Calculated properties

Fe4Al3Ge (P4/mmm) was studied in r2SCAN, where its Drude plasma energy ħΩ_p equals 3.88 eV, its square root of the mean-square Fermi velocity equals 3.36 ×10⁵ m/s, its ρ·λ equals 11.8 ×10⁻¹⁶ Ω m², its lowest plasma frequency ω_p equals 3.25 eV, its largest principal plasma frequency equals 4.16 eV and its electrical resistivity times electron mean free path (ρ·λ) for transport along the best axis equals 10.0 ×10⁻¹⁶ Ω m².
Within r2SCAN, monoclinic Co₂ZnB (C2/m) is found to have a Drude plasma energy ħΩ_p of 2.66 eV, a square root of the mean-square Fermi velocity of 2.21 ×10⁵ m/s, a ρ·λ of 17.1 ×10⁻¹⁶ Ω m², a lowest plasma frequency ω_p of 1.93 eV, a largest principal plasma frequency of 3.37 eV and an electrical resistivity times electron mean free path (ρ·λ) for transport along the best axis of 11.0 ×10⁻¹⁶ Ω m².
Within r2SCAN, hexagonal Zr₄AlC₃ (P6₃/mmc) is found to have a Drude plasma energy ħΩ_p of 3.09 eV, a square root of the mean-square Fermi velocity of 5.47 ×10⁵ m/s, a ρ·λ of 28.5 ×10⁻¹⁶ Ω m², a lowest plasma frequency ω_p of 1.66 eV, a largest principal plasma frequency of 3.60 eV and an electrical resistivity times electron mean free path (ρ·λ) for transport along the best axis of 21.2 ×10⁻¹⁶ Ω m².
Within r2SCAN, hexagonal Gd₂Tl (P6₃/mmc) is found to have a Drude plasma energy ħΩ_p of 1.99 eV, a square root of the mean-square Fermi velocity of 2.28 ×10⁵ m/s, a ρ·λ of 32.1 ×10⁻¹⁶ Ω m², a lowest plasma frequency ω_p of 1.86 eV, a largest principal plasma frequency of 2.22 eV and an electrical resistivity times electron mean free path (ρ·λ) for transport along the best axis of 27.8 ×10⁻¹⁶ Ω m².